Computed values

Task: estimate the r²SCAN result for an O atom (of a hydroxyl; neighbours Ga at 1.95 Å (which has 6 O), In at 2.18 Å (6 O); H at 0.984 Å; 0.98 Å from the defect) at two interstitial H from a split H2 (charge 0; as one H on metal and a hydroxyl; the metals nearest to either H are In at 1.9 Å, In at 2.4 Å, Ga at 2.4 Å, In at 2.5 Å and In at 2.9 Å) in amorphous In-Ga-O with In:Ga = 3:1 (remark: not checked against measurements; a learned potential made the glass; with the core hole its sign may differ).
Answer: initial-state O 1s binding-energy shift (relative to its element's mean in the defect-free film) 0.49 eV and initial-state O 1s binding-energy shift (relative to the same atom without the defect) 1.01 eV

Q: What does LC-ωPBE-D3(BJ)/SMD//B3LYP-D4 give for the aqueous cleavage of the Si-Br bond of Si(SiH3)3-Br (a cluster model of silicon after a halogen's etch) by F⁻ (6 further explicit waters, etchant at 1 mol/L, associative path) (remark: this method missed its lab check; the change with temperature is unreliable; rough, as its top isn't a saddle)?
A: The log10 of the Eyring rate per bond in s⁻¹ (80 °C, 1 mol/L of etchant) is 7.5.

Task: estimate the r2SCAN on HSE06 geometries result for the (Sc_Hf–V_O) defect complex in ordered Hf₀.₅Zr₀.₅O₂ (No. 7) (polar orthorhombic phase, Hf and Zr in alternate (001) planes, charge 0, spin 1/2, on the O site with 2 Hf and 1 Zr at a mean 2.11 Å, about C1 symmetry, nucleus: Zr with 7 O at 2.04 to 2.28 Å, 3.54 Å from the atom with the most spin).
Answer: quadrupole coupling eQVzz/h of ⁹¹Zr 22.8 MHz and net spin on the atom (in its Voronoi cell) 0.007 electrons

Q: What does binary-encounter-Bethe (BEB) theory on G0W0 levels//ωB97X-D3(BJ) give for gaseous GeH3(NH2) (name: aminogermane) (remark: not checked against measurements)?
A: The total electron-impact ionization cross section at 70 eV is 7.53 Å², the total electron-impact ionization cross section at 100 eV is 7.15 Å², the total electron-impact ionization cross section at 200 eV is 5.47 Å², the total electron-impact ionization cross section at 500 eV is 3.12 Å² and the total electron-impact ionization cross section at 1000 eV is 1.86 Å².

Task: estimate the HSE06-D3(BJ)//r2SCAN+rVV10 result for the etch step (*O)2SiF2 + HCl(g) → (*O)SiClF2 + *OH (HCl breaking the Si-O back bond; once the site has reacted with 1 HF) on α-quartz SiO2(10-10) with 7.6 vicinal silanols per nm² (1.31 nm² cell).
Answer: calculated gap of the thin slab with its surface states (before the step) 7.31 eV, highest occupied level of the slab (before the step, relative to vacuum) -9.23 eV, lowest unoccupied level of the slab (before the step, relative to vacuum) -1.92 eV, calculated gap of the thin slab with its surface states (at the transition state) 6.74 eV and calculated gap of the thin slab with its surface states (with the products adsorbed) 7.16 eV

Q: What does r2SCAN+rVV10 + harmonic transition-state theory on rescaled r2SCAN geometries and vibrations give for Heᵢ migration in orthorhombic ZrSi₂ (No. 63) (maximum over directions, along [001], 1 bar of helium, treated as a dilute solid solution with no compound phases) (remark: not checked against measurements; reaching this path from the most stable site may cost more)?
A: The log10 of the permeability in atoms/(m s) (100 °C) is -43.1, the log10 of the permeability in atoms/(m s) (400 °C) is -16.9 and the log10 of the permeability in atoms/(m s) (800 °C) is -4.6.

Task: estimate the LAK on r2SCAN geometries result for an In atom (neighbours O at 2.03, 2.11, 2.14, 2.20 and 2.22 Å; nearest metal In at 3.19 Å; 4.32 Å from the defect) at an O vacancy with one H 3.0 Å away (charge 0; as H on metal; the missing O was bonded to 1 In, 1 Ga and 1 Zn; the metals nearest to the vacant site are Zn at 1.7 Å, In at 2.1 Å, Ga at 2.5 Å, Zn at 3.2 Å and Zn at 3.5 Å) in InGaZnO₄ (amorphous, quench rate = 270 K/ps) (remark: not checked against measurements; a learned potential made the glass; the isotropic part lacks core polarization; this form is never the stable one in HSE06).
Answer: isotropic ¹¹⁵In hyperfine coupling 53.0 MHz, principal ¹¹⁵In hyperfine value (smallest in size) 51.1 MHz, principal ¹¹⁵In hyperfine value (middle in size) 51.4 MHz and principal ¹¹⁵In hyperfine value (largest in size) 56.5 MHz

Task: estimate the PBE0-D3(BJ)//ωB97X-D3(BJ) result for the reactant complex of the gas-phase protolysis IrCl3 + N2H4 → Ir(NH2NH)Cl2 + HCl (triplet) (remark: not checked against measurements; strong spin-orbit coupling is left out).
Answer: enthalpy at 298 K relative to the separated reactants -182.4 kJ/mol

Q: What does RPBE on rescaled r2SCAN geometries give for He bound to the W vacancy in hexagonal WC (No. 187) (remark: not checked against measurements)?
A: The log10 of the vacancies per host atom needed to trap half of the He (100 °C) is -55.4, the log10 of the vacancies per host atom needed to trap half of the He (400 °C) is -30.8 and the log10 of the vacancies per host atom needed to trap half of the He (800 °C) is -19.4.

Task: estimate the r2SCAN+rVV10//rev-vdW-DF2 result for CH₂C(CH)N adsorbed on Al/Cu-terminated θ-CuAl₂ (101) slab (remark: the same calculation in rev-vdW-DF2 missed its lab check).
Answer: formation energy (against CH4(g), NH3(g) and H2(g)) 3.53 eV

Task: estimate the PBEsol on r2SCAN+rVV10 geometries result for a free-standing (001) film of 6 cation layers cut from θ (C2/m) Al2O3 (indexed on a 11.8 × 2.9 × 5.6 Å cell, 2×1 cell, with 5 H2O taken up on each face per 34 Å² cell) (remark: the same calculation in r2SCAN+rVV10 missed its lab check).
Answer: energy change from the bare film (per H2O taken up, negative if favorable) -1.345 eV

Task: estimate the r2SCAN on HSE06 geometries result for the (Ge_Al–V_Al) defect complex in AlN (charge 0, spin 1, about C1 symmetry, nucleus: Al with 4 N at 1.87 to 1.92 Å, 4.59 Å from the atom with the most spin).
Answer: quadrupole coupling eQVzz/h of ²⁷Al 5.90 MHz and net spin on the atom (in its Voronoi cell) -0.005 electrons

Task: estimate the transition-state theory with Eckart tunneling on CCSD(T)//ωB97X-D3(BJ) result for the vapor-phase conversion of CuI into CuH(OH)I via H₂O oxidative addition (remark: the same calculation in ωB97M-V missed its lab check on rates; a large T1 diagnostic; part of the path wasn't followed, so the barrier may be higher; needs a change of spin, so may be far slower; may be far slower at low pressure; a path in another spin may be far faster; its basis overbinds saddles with such heavy atoms, so the barrier is probably too low).
Answer: log10 of the rate constant in cm³ molecule⁻¹ s⁻¹ (100 °C, triplet path, high-pressure limit) -54.0, log10 of the rate constant in cm³ molecule⁻¹ s⁻¹ (200 °C, triplet path, high-pressure limit) -45.1, log10 of the rate constant in cm³ molecule⁻¹ s⁻¹ (300 °C, triplet path, high-pressure limit) -39.2 and log10 of the rate constant in cm³ molecule⁻¹ s⁻¹ (400 °C, triplet path, high-pressure limit) -35.0

Q: What does HSE06 give for the (Sr_La–Y_La) defect complex in hexagonal La₂O₃ (charge 0, spin 1/2, about C1 symmetry, nucleus: La with 7 O at 2.32 to 2.79 Å, 4.77 Å from the atom with the most spin) (remark: a lower, rearranged state exists)?
A: The net spin on the atom (in its Voronoi cell) is 0.002 electrons and the net p spin on the atom (in its PAW sphere) is 0.002 electrons.

Task: estimate the ωB97M-V//ωB97X-D3(BJ) result for gaseous V(NtBu)F3 (name: (tert-butylimido)trifluorovanadium) (remark: spin-contaminated; the ion is at best metastable).
Answer: change in the cation's energy on relaxing from the neutral's geometry -0.59 eV

Q: What does PBEsol ΔSCF on r2SCAN+rVV10 geometries give for a Si atom (in SiH; bonded to H, and to 3 Co of the surface) of the adsorbed product of the step SiH2* → SiH* + H* (earlier: SiH4 dissociates at its bond to H, then the fragment gives H to the face) on bare Co(0001) (coverage 1.19 per nm²) (remark: its lab check passed, but had no case like this; the product may have lower forms)?
A: The core-level Si 2p3/2 binding energy (from the Fermi level, calibrated to one measured line) is 99.25 eV.

Task: estimate the HSE06 ΔSCF result for an O atom (bonded to 1 H at 0.99 Å, 1 Al at 1.75 Å and 1 In at 2.17 Å; bonded to the added H; 0.7 Å into the amorphous In3GaZn2O8 from the interface) at an O vacancy with added H (charge +3; 1.2 Å into the amorphous In3GaZn2O8 from the interface) in a stack of bilayer of a-Al₂O₃ on top of a-In₃GaZn₂O₈ (remark: atoms' shifts narrowly missed their lab check; one small model of the interface; includes a wider rearrangement of the stack; atoms move off their sites; the passivant doesn't stay bonded at the defect).
Answer: core-level O 1s binding-energy shift (relative to the mean line inside the amorphous In3GaZn2O8 without the defect) 3.52 eV

Task: estimate the r2SCAN molecular dynamics result for one impact of a neutral 50 eV Kr atom on monoclinic HfO₂(1̄11) after fluorination to a coverage of 18.3 F/nm² (straight down the normal, aimed 1.14 Å off the F atom sitting 1.0 Å above the top and 1.30 Å off the Hf atom sitting 0.5 Å below the top, slab at 0 K) (remark: one trajectory, not a mean).
Answer: greatest depth of the Kr (below the host's highest atom, negative above it) 0.33 Å, closest approach of the projectile to any F atom 1.76 Å, closest approach of the projectile to any Hf atom 1.86 Å, closest approach of the projectile to any O atom 2.02 Å, greatest recoil energy of any of the slab's O atoms 1.56 eV and greatest recoil energy of any of the slab's Hf atoms 6.25 eV

Task: estimate the PBEsol + non-self-consistent spin-orbit coupling on rescaled r2SCAN geometries result for a free-standing 0.41 nm thick (112) film of Pt2Si (I4/mmm) (2 atomic layers, 300 K, current along [1-10]) (remark: not checked against measurements).
Answer: ballistic conductance per width (Fermi level shifted by -0.2 eV) 2.74 G₀/nm, ballistic conductance per width (Fermi level shifted by -0.1 eV) 2.75 G₀/nm, ballistic conductance per width (Fermi level shifted by +0.1 eV) 2.96 G₀/nm and ballistic conductance per width (Fermi level shifted by +0.2 eV) 2.95 G₀/nm

Task: estimate the HSE06 result for Au on Ge's site in diamond-cubic Ge (Fd-3m) (in its lowest form at each charge) (remark: the spin is unsure; a charge isn't stable at this strain).
Answer: transition level above the valence band top at -2% biaxial strain in the (001) plane in the most favourable orientation (+1/0) 0.297 eV and transition level above the valence band top at +2% biaxial strain in the (001) plane in the most favourable orientation (+1/0) 0.014 eV

Q: What does HSE06 give for the (Si_In–V_In) defect complex in InP (lowest formation energy configuration for each q)?
A: The relaxation volume (charge -2, Fermi level at the valence band top) is -36.6 Å³, the relaxation volume (charge -2, Fermi level at the conduction band bottom) is -64.9 Å³, the slope of the formation energy with tensile biaxial strain in the (001) plane (charge -2, Fermi level at the valence band top, minimum over orientations) is 118 meV/%, the slope of the formation energy with tensile biaxial strain in the (001) plane (charge -2, Fermi level at the valence band top, maximum over orientations) is 162 meV/%, the slope of the formation energy with tensile strain under uniaxial stress along [110] (charge -2, Fermi level at the valence band top, minimum over orientations) is 44 meV/% and the slope of the formation energy with tensile strain under uniaxial stress along [110] (charge -2, Fermi level at the valence band top, maximum over orientations) is 81 meV/%.

Q: What does r2SCAN + defect scattering theory give for interstitial N next to a vacancy of Al in PtAl (P213) (remark: not checked against measurements; only the initial slope, as a whole at.% may add far less; spin-orbit coupling would change it; only metastable, as the same atoms are lower as a pair; another form has nearly the same energy)?
A: The residual resistivity in the dilute limit is 126 μΩ cm per at.%.

Task: estimate the HSE06 result for a Cd_Ge center in rutile GeO₂ (charge 0, spin 1, about D2h symmetry, nucleus: Ge with 6 O at 1.84 to 1.93 Å, 2.94 Å from the atom with the most spin, mean of 2 alike) (remark: the isotropic part lacks core polarization).
Answer: isotropic ⁷³Ge hyperfine coupling a 7.34 MHz and axial ⁷³Ge hyperfine coupling b (A∥ = a + 2b) -0.01 MHz

Q: What does PBE0-D3(BJ)/SMD//B3LYP-D4 give for aqueous H₂SO₅ oxidation of the Si-C bond in a Si(OSiH₃)(OH)₂-CH₃ cluster representing low-k SiCOH (3 additional explicit water molecules, 1 M preassociated etchant, stepwise oxidation) (remark: this method missed its lab check)?
A: The Gibbs energy of the reactant complex relative to the separated reactants (25 °C) is 6.2 kJ/mol, the Gibbs energy of the first transition state relative to the separated reactants (Si-O forms and H transfer, 25 °C) is 73.4 kJ/mol, the Gibbs energy of the intermediate relative to the separated reactants (adduct, 25 °C) is 76.1 kJ/mol, the Gibbs energy of the second transition state relative to the separated reactants (C-O forms, Si-C breaks, O-O breaks and 2 H transfers, 25 °C) is 132.4 kJ/mol and the Gibbs energy of the product complex relative to the separated reactants (25 °C) is -332.4 kJ/mol.